First-principles data

## crystalline GaAs (F-43m) containing 6.25 Sc_Ga impurities per hundred Ga sites (1.4×10²¹ cm⁻³), without spin-orbit coupling, periodic arrangement of neutral dopant atoms, undoped bulk r2SCAN cell dimensions
LAK on r2SCAN geometries results
remark: not checked against measurements
energy of the conduction valley at L relative to the band edge (undoped host): 0.276 eV
change on doping in the energy of the conduction valley at L relative to the band edge: -0.089 eV

## 2H-tungsten diselenide in P63/mmc, hexagonal, (Re_W–H_i) defect complex, 2H polytype, at the measured lattice, charge 0, C2v symmetry, local vibrational mode: the 2nd highest of 3
DFT (r2SCAN) results
isotope shift of the harmonic wavenumber (D in place of the defect's H): -378.1 cm-1
harmonic H/D wavenumber ratio (D in place of the defect's H): 1.410

## HfO2 in Pca21, Sc on Hf's site next to Si on Hf's site, in its lowest form at each charge
DD-r2SCAN results
remark: not checked against measurements
relaxation volume (charge -1, Fermi level at the valence band top): -1.8 Å³
relaxation volume (charge -1, Fermi level at the conduction band bottom): -3.6 Å³
slope of the formation energy with tensile biaxial strain in the (001) plane (charge -1, Fermi level at the valence band top): 64 meV/%
slope of the formation energy with tensile strain under uniaxial stress along [100] (charge -1, Fermi level at the valence band top): 30 meV/%

## acetic acid attack in water that cleaves the Ti–O bond of a Ti(OH)3-OTi(OH)3 cluster used to model TiO2, 3 additional explicit waters, etchant concentration 1 mol/L, via initial coordination of the entering group to the metal
ωB97M-V/SMD//B3LYP-D4 results
remark: this method missed its lab check; rough, as its top isn't a saddle; B3LYP-D4 and ωB97M-V disagree, so the saddle may be misplaced; the metal has fewer neighbors than in many solids, so may react far more easily than its film; the metal may hold too few waters; ωB97M-V's barriers on metals are below measured ones; forms with a further bridge, which can be much lower, were left out
gas-phase electronic part of the Gibbs energy barrier at 25 °C: 48.7 kJ/mol
continuum solvation part of the Gibbs energy barrier at 25 °C: -7.7 kJ/mol
zero-point part of the Gibbs energy barrier at 25 °C: 2.6 kJ/mol
thermal enthalpy part of the Gibbs energy barrier at 25 °C: -4.6 kJ/mol
entropic (-TΔS) part of the Gibbs energy barrier at 25 °C: 8.3 kJ/mol